Simulation summary

In₂O₃ in the amorphous state, O atom (bonded to 4 In at 2.13 to 2.29 Å), pristine, quenched model 6
functional: DFT (r2SCAN)
remark: such values missed their lab check; a learned potential made the glass
C_Q(¹⁷O): -0.97 MHz
EFG asymmetry parameter η: 0.86

non-crystalline In–Ga–Zn oxide with [In]:[Ga]:[Zn] = 1:4:1, O atom (bonded to 1 In, 2 Ga and 1 Zn at 1.87 to 2.33 Å), pristine, quenched model 8
functional: DFT (r2SCAN)
remark: such values missed their lab check; a learned potential made the glass; the sign means little, as η is near 1
C_Q(¹⁷O): -3.47 MHz
EFG asymmetry parameter η: 0.95

non-crystalline In–Ga–Zn oxide with [In]:[Ga]:[Zn] = 3:1:1, O atom (bonded to 4 In; 3.47 Å from the defect) at an O vacancy holding one H (charge +1; as H on metal; the missing O was bonded to 2 In and 2 Zn; nearest metals Zn at 1.7 Å, Zn at 1.8 Å, In at 2.5 Å, In at 2.7 Å and Zn at 3.6 Å)
functional: LAK on r2SCAN geometries
remark: such values missed their lab check; a learned potential made the glass
C_Q(¹⁷O): 3.52 MHz

amorphous In-Ga oxide (In:Ga = 2:1), O atom (bonded to 2 In and 2 Ga at 1.88 to 2.27 Å), defect-free, quenched sample 5
functional: HSE06 on r2SCAN geometries
remark: such values missed their lab check; a learned potential made the glass
C_Q(¹⁷O): 1.72 MHz